Calculated properties

Calculations on IrF6 + Al(CH3)3 → Ir(CH3)F5 + Al(CH3)2F (gas-phase ligand exchange) with transition-state theory with Eckart tunneling on r2SCAN-D4//ωB97X-D3(BJ) (remark: not checked against measurements; in ωB97M-V at 300 °C it's limited by collisions, so only an upper bound; overstated, as the saddle lies below the reactants; the pair may be trapped as a complex; strong spin-orbit coupling is left out) yield a log10 k at 100 °C (high-pressure limit, k in cm³ molecule⁻¹ s⁻¹) of -9.5, a log10 k at 200 °C (high-pressure limit, k in cm³ molecule⁻¹ s⁻¹) of -9.5, a log10 k at 300 °C (high-pressure limit, k in cm³ molecule⁻¹ s⁻¹) of -9.4 and a log10 k at 400 °C (high-pressure limit, k in cm³ molecule⁻¹ s⁻¹) of -9.4.
With transition-state theory with Eckart tunneling on PBE0-D3(BJ)//ωB97X-D3(BJ), we obtain for the gas-phase reaction CoCp2 + SiH(NH2)3 → CoHCp + Si(NH2)3(cyclo[CHCHCHCHCH]) (second reactant: a molecular model of a hydride on nitride; surface modeled: silicon nitride) (remark: not checked against measurements; another of the model's groups binds in the highest saddle, which may lie too low; needs a change of spin, so may be far slower) a log10 k_inf (quartet channel, T = 100 °C, k_inf in cm3 molecule-1 s-1) of -27.1, a log10 k_inf (quartet channel, T = 200 °C, k_inf in cm3 molecule-1 s-1) of -24.7, a log10 k_inf (quartet channel, T = 300 °C, k_inf in cm3 molecule-1 s-1) of -23.1 and a log10 k_inf (quartet channel, T = 400 °C, k_inf in cm3 molecule-1 s-1) of -21.9.
Calculations on the gas-phase silylation TiCpCl3 + SiH4 → Ti(SiH3)Cl3 + CpH with transition-state theory with Eckart tunneling on PBE0-D3(BJ)//ωB97X-D3(BJ) (remark: not checked against measurements) yield a log10 k at 100 °C (high-pressure limit, k in cm³ molecule⁻¹ s⁻¹) of -47.8, a log10 k at 200 °C (high-pressure limit, k in cm³ molecule⁻¹ s⁻¹) of -40.7, a log10 k at 300 °C (high-pressure limit, k in cm³ molecule⁻¹ s⁻¹) of -35.9 and a log10 k at 400 °C (high-pressure limit, k in cm³ molecule⁻¹ s⁻¹) of -32.6.
Calculations on SiHCl3 + Si2H6 → SiH2Cl2 + SiH3SiH2Cl (gas-phase ligand exchange) with transition-state theory with Eckart tunneling on CCSD(T)//ωB97X-D3(BJ) (remark: not checked against measurements) yield a log10 k at 100 °C (high-pressure limit, k in cm³ molecule⁻¹ s⁻¹) of -40.8, a log10 k at 200 °C (high-pressure limit, k in cm³ molecule⁻¹ s⁻¹) of -35.1, a log10 k at 300 °C (high-pressure limit, k in cm³ molecule⁻¹ s⁻¹) of -31.4 and a log10 k at 400 °C (high-pressure limit, k in cm³ molecule⁻¹ s⁻¹) of -28.8.